According to HSE06 hybrid DFT, MgLi2SiS2Se2 (Pm) (Pm site ordering, fraction of unlike pairs = 50%) (remark: doubtful: it includes the strain energy of another functional's geometry) has an energy difference ΔE with respect to the C2 ordered configuration of 5.667 meV/atom. At the r2SCAN meta-GGA level, Cu2HgSnSe2Te2 (P1) (P1 site ordering, fraction of unlike pairs = 67%) shows an energy difference ΔE with respect to the C2 ordered configuration of 3.695 meV/atom. According to HSE06 hybrid DFT, ordered Mg0.5Cd0.5Te0.25Se0.75 (Fmm2) has an energy difference ΔE with respect to the C2 ordered configuration of 0.724 meV/atom. At the WC level, Cu4Ag2Al9 (P-1) (remark: doubtful: it includes the strain energy of another functional's geometry) shows an energy difference ΔE with respect to the C2 ordered configuration of 0.133 meV/atom.